With r2SCAN molecular dynamics, we obtain for the recoil ejection of MoCl from the surface of initially bare Mo(100), then modified (added Cl: 1.3 per nm²) (kick along the outward normal to the group MoCl as a whole with ligands that it shared with its neighbours, which has 9 Mo-Mo and 1 Cl-Mo bonds to the surface and whose Mo lies 2.11 Å below the highest atom, 0.79 nm² cell at 0 K, one trajectory after a recoil of 8.232 eV) a largest displacement of any substrate atom when the MoCl fragment breaks free of the surface of 0.28 Å.
With r2SCAN, we obtain for a Zn atom (neighbours O at 2.00, 2.02 and 2.08 Å; H at 1.62 Å; nearest metal Zn at 2.68 Å; 1.62 Å from the defect) at an O vacancy with one H 3.0 Å away (charge -1; as H on metal; the missing O was bonded to 1 In and 3 Zn; the metals nearest to the vacant site are Zn at 1.4 Å, Zn at 1.5 Å, In at 2.1 Å, Zn at 2.5 Å and Zn at 3.2 Å) in a-InZnO (In:Zn = 1:3) (remark: such values missed their lab check; a learned potential made the glass; it may ionize in a larger cell; metals trap two of the electrons, and in HSE06 such forms are almost never as stable as charge +1) a zinc-67 quadrupolar coupling C_Q of 28.2 MHz and a η (EFG) of 0.30.
With r2SCAN+rVV10, we obtain for an Agᵢ center in ZnTe [F4̄3m] (remark: the guest may have taken a host atom's site) a r_min(Ag–Zn), charge state q = -1 of 2.66 Å.
Calculations on an O atom (neighbours Zn at 1.88 Å (which has 3 O), Zn at 1.99 Å (4 O), Zn at 2.14 Å (4 O), In at 2.20 Å (6 O); 3.05 Å from the defect) at an O vacancy (charge +2; the missing O was bonded to 4 Zn; nearest metals Zn at 2.0 Å, Zn at 2.1 Å, Zn at 2.3 Å, Zn at 2.5 Å and Zn at 3.5 Å) in a-InZnO (In:Zn = 1:2) (1 eV line broadening, absolute energy scale set by the measured peak of ZnO) with r2SCAN with a full core hole (remark: such values missed their lab check; a learned potential made the glass; includes a lasting rearrangement of the glass) yield a photon energy at which the O K-edge absorption cross section first reaches 0.25 Mb of 531.52 eV, an O K-edge XAS intensity-weighted average energy (IWAE, 528–548 eV) of 538.39 eV, an energy of the 1st of 2 peaks in the oxygen K-edge X-ray absorption spectrum of 534.7 eV and a hν at the 2nd of 2 O K-edge absorption maxima of 538.8 eV.
Calculations on Co(acac)3 adsorbed on Si-terminated CoSi2(111) precovered with 16.1 Si per nm² (1.49 nm² cell, acac: acetylacetonate) with r2SCAN+rVV10//rev-vdW-DF2 (remark: the same calculation in rev-vdW-DF2 missed its lab check on clean surfaces; it binds differently on the clean surface) yield an E_ads − E_ads(clean surface), positive if weaker of -1.01 eV.
With HSE06 ΔSCF on r2SCAN+rVV10 geometries, we obtain for a C atom (bonded to 3 H and C; one of 2 alike) of intact adsorbed iPrOH on hydroxylated (1̄11) facet of m-HfO₂ bearing 2.3 terminal and 2.3 bridging OH groups plus 2.3 adsorbed H₂O per nm² (adsorbate coverage of 0.76 per nm²) (remark: its lab check passed, but had no case like this) a C 1s binding energy (referenced to the vacuum level of the adsorbate-free surface, calibrated to one measured line) of 290.25 eV.
With r2SCAN+rVV10, we obtain for F_Te point defect in suspended monolayer 2H-MoTe₂ (remark: such values missed their lab check) a (-1/-2) double acceptor level above the valence band of 1.73 eV, a (-1/-2) double acceptor level below the conduction band of -0.56 eV and a (-1/-2) transition level referenced to vacuum of -3.34 eV.
Calculations on Bi on Pb's site in PbZrO3 [Pbam] (on the 4h site with 8 O neighbours at a mean 2.73 Å, with the pure elements as reservoirs) with HSE06 (remark: not checked against measurements) yield an energy of defect formation with the Fermi level at the gap centre of 0.28 eV, a thermodynamically stable charge state at EF = E_VBM + Eg/2 of 1 e, a defect formation energy at the valence band maximum (q = +3) of -2.21 eV and a defect formation energy at the valence band maximum (q = +1) of -1.68 eV.